- In3Ga2P2As3 in C2: DFT-r2SCAN density 5.126 g/cc, average nearest-neighbor distance ⟨dNN⟩ 2.452 Å, length of lattice vector a 13.05 Å, cell parameter along the b axis 5.854 Å, c-axis length 9.208 Å, β (conventional cell) 134.8 degrees
- K2CdSnS3Se in Cm: WC (remark: doubtful) hole eff. mass (directional harmonic avg.) 1.524 m₀
- Sn2Ge3C in P3m1, +1.2% biaxial strain in the (10-10) plane: DFT-r2SCAN lowest q = 0 optical phonon frequency ν_opt (minus sign if imaginary) 48.00 cm-1
- TaOsP in P-62m: PET-MAD-S 1.6 (machine-learned potential) (remark: without LO-TO splitting) top zone-centre optical mode 412 cm-1
- BaPb2MgO in P4/mmm: DFT-PBEsol enthalpy of formation -0.7 eV atom⁻¹
- AgZn2BO4 in I-42m: PET-OMat-S (machine-learned potential) B0 143 GPa
- YTiAu2Ge2 in P3m1: DFT-PBEsol (remark: without LO-TO splitting) top zone-centre optical mode 215 cm-1
- NaBO2 in Cmc21, -3% uniaxial strain along [010]: DFT-PBEsol (remark: without LO-TO splitting) top zone-centre optical mode 1446 cm-1
- Ag2ZnSiSe4 in Pmn21: DFT-r2SCAN electron effective mass m* 0.14 m₀
- BaMg5P4 in P-3m1: DFT-PBEsol volume per atom 22 A^3/atom
- MgCdZnO3 in P-3m1: vdW-DF2 enthalpy of formation -1.9 eV atom⁻¹
- ordered CaSe0.5Te0.5 in P4/mmm: DFT-HSE06 calculated bandgap 2.6 eV